Simulation summary

- amorphous phase of CaMgSi2O6, one triplet O2 molecule, guest in the most stable position of one cell, its centre 2.75 Å from the nearest atom of the empty glass, nearest guest–host pair O–Mg at 2.72 Å: r2SCAN+rVV10 (remark: not checked against measurements; a learned potential made the glass; the search can miss sites where the gas takes an electron or reacts) ΔE_sol (free gas → dissolved state, negative if exothermic) -0.34 eV, zero-point vibrational energy (ZPVE) correction to the solution energy 0.03 eV
- hexagonal Ti2AlC [P63/mmc], bismuth substituting for titanium (BiTi): PBEsol on r2SCAN geometries (remark: not checked against measurements) solution energy of Bi relative to bulk Bi and bulk Ti 4.78 eV
- RuSi [Pm-3m], Cu on Ru's site, rich limits set by the pure elements or spontaneous vacancies, ignoring other compounds: optB86b-vdW on r2SCAN geometries (remark: not checked against measurements) dissolution energy of Cu from bulk Cu (Ru-rich) 1.87 eV, dissolution energy of Cu from bulk Cu (Si-rich) 1.27 eV
- tetragonal Ti2N [P42/mnm], I trapped at a vacancy of N, I surrounded by 8 Ti and 3 N, Ti shifted off lattice sites, counting vacancy formation, I2 gas as I source, removed N relative to pure N: r2SCAN+rVV10 on rescaled r2SCAN geometries (remark: not checked against measurements) solution energy E_sol excluding zero-point energy 10.05 eV, zero-point-corrected dissolution energy (zero-point term from r²SCAN) 10.08 eV
- tetragonal Ru2Al3 [I4/mmm], gold substituting for ruthenium (AuRu): optB86b-vdW on r2SCAN geometries (remark: not checked against measurements) solution energy of Au relative to bulk Au and bulk Ru 0.62 eV
- amorphous MgAl2O4, one N2 molecule, at one cell's lowest site, centred 2.42 Å from the nearest atom of the undisturbed glass, closest contact N to Al 1.97 Å: r2SCAN+rVV10 (remark: not checked against measurements; a learned potential made the glass; the gas is partly an ion, which semilocal DFT favours) ΔE_sol (free gas → dissolved state, negative if exothermic) 1.86 eV, zero-point vibrational energy (ZPVE) correction to the solution energy 0.10 eV
- HfB2 [P6/mmm], Mn on B's site, rich limits set by the pure elements or spontaneous vacancies, ignoring other compounds: r²SCAN (remark: not checked against measurements; may not be converged with the cell's size) dissolution energy of Mn from bulk Mn (Hf-rich) 3.52 eV, dissolution energy of Mn from bulk Mn (B-rich) 5.13 eV
- amorphous phase of GeSe, one H2O molecule, guest in the most stable position of one cell, its centre 2.92 Å from the nearest atom of the empty glass, nearest guest–host pair H–Se at 2.56 Å: rev-vdW-DF2 on r2SCAN+rVV10 geometries (remark: not checked against measurements; a learned potential made the glass) ΔE_sol (free gas → dissolved state, negative if exothermic) -0.46 eV